ZrPt6Al [P4/mmm] / r2SCAN / formation energy: -0.93 eV/atom
CH3PbNO [Pnma] / r2SCAN+rVV10 / formation energy: 0.01 eV/atom
Ti2Ni2In [P4/mbm] / OFR2 / formation energy: -0.45 eV/atom
CdB2C8N8 [P-3m1] / PET-MAD-S 1.6+D3(BJ) (machine-learned potential) / formation energy: 0.17 eV/atom